Calculated properties

Task: estimate the RPBE//rev-vdW-DF2 result for cyclic CCCCH(O)CH adsorbed on the Ru(10$\bar{1}$5) surface (remark: the same calculation in rev-vdW-DF2 missed its lab check).
Answer: formation energy E$_{f}$ with respect to gaseous H$_{2}$O, CH$_{4}$ and H$_{2}$ 7.97 eV

Task: estimate the r²SCAN+rVV10 result for a Hf atom (bonded to 4 O, and to 2 O of the surface) of intact adsorbed Hf(OMe)4 on (101) surface of α-cristobalite SiO$_{2}$ with a single-silanol density of 4.9 nm⁻² (coverage 0.61 per nm²).
Answer: shortest Hf-O bond distance 1.91 angstrom, maximum bond distance r$_{max}$(Hf–O) 2.06 angstrom, minimum adsorbate–substrate bond length d(Hf–O) 2.37 angstrom, largest Hf(adsorbate)–O(surface) bond distance 2.46 angstrom and vertical distance above the highest heavy atom of the adsorbate-free surface 1.6 angstrom

Q: What does rev-vdW-DF2 give for B adsorbed on Co/Si-terminated CoSi(100) (1.3 B atoms/nm², most stable site) (remark: this method missed its lab check on pure metals; the clean slab may be magnetic; run without spin, though it may be magnetic)?
A: The adsorption energy for BH$_{3}$(g) + * → B* + 3/2 H$_{2}$(g) (negative if exothermic) is 0.06 eV.

Task: estimate the B3LYP-D4/C-PCM result for the first transition state in the aqueous cleavage of the Si-N bond of SiF3-NHSiH3 (a cluster model of silicon nitride) by HF with HCl (3 further explicit waters, etchant at 1 mol/L, its parts already together, associative path; at this point: Si-F forms).
Answer: Si–N(leaving group) distance 1.668 angstrom, imaginary frequency magnitude 50 cm⁻¹, forming Si–F bond distance 2.829 angstrom and bond angle between the attacking and departing groups 78 degrees

Task: estimate the HSE06 on r²SCAN geometries result for an O atom (bonded to 2 In and 1 Zn; 3.56 Å from the defect) at interstitial H (charge +1; as a hydroxyl; nearest metals In at 2.6 Å, In at 2.6 Å, In at 3.0 Å, Ga at 3.0 Å and Zn at 3.3 Å) in low-density a-InGaZnO$_{4}$ model with ρ = 4.75 g·cm⁻³ (remark: such values missed their lab check; a learned potential made the glass).
Answer: C_Q(¹⁷O) 5.17 MHz

Q: What does r²SCAN-D4//ωB97X-D3(BJ) give for the gas-phase dissociative ionization e⁻ + AlMe2(iBu) → AlMe(iBu) + CH3⁺ + 2 e⁻ (remark: not checked against measurements)?
A: The thermochemical threshold E$_{th}$(0 K) is 13.40 eV.

Q: What does rev-vdW-DF2 give for an adlayer of atomic O on Si-terminated HfSi(210) (axes b < c < a) (1.07 nm² cell)?
A: The WF at 0.9 per nm² is 4.45 eV, the average Bader charge per adsorbate at a coverage of 0.9 nm⁻² is -1.46 e, the WF at 3.7 per nm² is 4.56 eV, the average Bader charge per adsorbate at a coverage of 3.7 nm⁻² is -1.45 e, the WF at 5.6 per nm² is 4.84 eV and the average Bader charge per adsorbate at a coverage of 5.6 nm⁻² is -1.44 e.

Q: What does HSE06 on r²SCAN geometries give for an O atom (neighbours Ga at 1.88 Å (which has 4 O), Zn at 1.88 Å (3 O), Zn at 2.02 Å (4 O); 3.17 Å from the defect) at an O vacancy (charge +1; the missing O was bonded to 3 In and 1 Zn; nearest metals In at 2.0 Å, Zn at 2.0 Å, In at 2.4 Å, In at 2.8 Å and Zn at 3.7 Å) in non-crystalline In–Ga–Zn oxide with [In]:[Ga]:[Zn] = 1:1:2 (remark: not checked against measurements; a learned potential made the glass; this form is never the stable one in HSE06)?
A: The isotropic hyperfine interaction constant of the ¹⁷O nucleus is -51.5 MHz, the principal ¹⁷O hyperfine coupling constant of smallest magnitude is -41.6 MHz, the ¹⁷O hyperfine tensor eigenvalue of second-largest magnitude is -41.8 MHz and the ¹⁷O HFC tensor principal value of greatest magnitude is -71.2 MHz.

Task: estimate the HSE06 on r²SCAN geometries result for a Zn atom (neighbours O at 2.06, 2.06, 2.07, 2.11 and 2.12 Å; H at 2.13 Å; nearest metal Zn at 2.77 Å; 2.13 Å from the defect) at interstitial H (charge 0; as H on metal; nearest metals Zn at 1.7 Å, Zn at 2.1 Å, Zn at 2.8 Å, Zn at 3.0 Å and Zn at 3.1 Å) in amorphous ternary oxide containing indium and zinc in a mole ratio of 1 to 3 (remark: a learned potential made the glass; the structure isn't a minimum in HSE06; this form is never the stable one in HSE06).
Answer: s-orbital spin population in the atom's PAW sphere -0.005 electrons, α minus β p-electron population in the atom's PAW sphere -0.002 electrons and on-site d spin population (PAW sphere) 0.012 electrons

Task: estimate the GGA-PBEsol result for the Σ33 (714)[11-2] symmetric tilt grain boundary in diamond-cubic Si (remark: from thin grains and few k-points, so it can be tenths of an eV off; may depend on the cell's size).
Answer: computed gap energy E$_{g}$ 0.71 eV

Q: What does HSE06 hybrid DFT give for interstitial cobalt in rutile SnO$_{2}$ (in the lowest form on its migration path) (remark: not checked against measurements)?
A: The relaxation volume ΔV$_{rel}$ of the +2 charge state, Fermi energy at the valence band edge is 8.9 Å³ and the Ω$_{rel}$ for q = +2 with E$_{F}$ at the conduction-band minimum is 26.6 Å³.

Q: What does HSE06 (relaxed in HSE06) give for fluorine incorporated in place of oxygen in an amorphous In-Ga-O network (In-to-Ga ratio of 1 to 2) (at an O site originally bonded to Ga at 1.88 Å, Ga at 1.94 Å, Ga at 2.03 Å, Ga at 2.07 Å, Fermi level at the conduction band minimum, against ½F2 and ½O2) (remark: a learned potential made the glass; not checked against measurements; one site in one model)?
A: The defect formation energy E^f[X^q] for q = +1 is -0.31 eV.